Computed values

Calculations on HfF₄ adsorbed on amorphous SiO₂ (F: 4.1 nm⁻²) (non-dissociative adsorption, θ = 0.69 nm⁻²) with RPBE-D3//r2SCAN+rVV10 (remark: not checked against measurements; one small patch, and a learned potential made the glass; the surface is metastable, as it has a lower form) yield a ΔE_ads (negative means binding) of 0.00 eV.